Calculated properties

When Ti2GaN in R-3m is calculated with DFT-HSE06, the C13 is 94.30 GPa, the C33 is 321.0 GPa, the C44 is 101.3 GPa, the Poisson's ratio νH in the Hill approximation is 0.230, the vL (polycrystal) is 7.513 km/s and the transverse wave speed cT in a polycrystalline solid is 4.450 km/s.